Within DFT-HSE06, a C–Cd defect pair (C_P–Cd_In) in zinc-blende InP [F4̄3m, No. 216] (charge -1, spin 1/2, about C3v symmetry, nucleus: In with 4 P at 2.55 to 2.57 Å, 6.57 Å from the atom with the most spin, mean of 3 alike) (remark: the isotropic part lacks core polarization) is found to have a smallest-magnitude principal component of the indium-115 hyperfine interaction of 6.18 MHz, a ¹¹⁵In A-tensor principal component (middle in magnitude) of 6.58 MHz and a largest-magnitude principal component of the indium-115 hyperfine interaction of 16.4 MHz.
Within DFT-HSE06, a Mg–N defect pair (Mg_In–N_O) in bixbyite In₂O₃ [Ia3̄, No. 206] (charge +2, spin 1, on the In site with 6 O at a mean 2.19 Å, about C1 symmetry, nucleus: In with 5 O at 2.10 to 2.18 Å and 1 N at 2.51 Å, 2.51 Å from the atom with the most spin) (remark: the isotropic part lacks core polarization) is found to have a smallest-magnitude principal component of the indium-115 hyperfine interaction of 5.92 MHz, a ¹¹⁵In A-tensor principal component (middle in magnitude) of -13.4 MHz and a largest-magnitude principal component of the indium-115 hyperfine interaction of -14.6 MHz.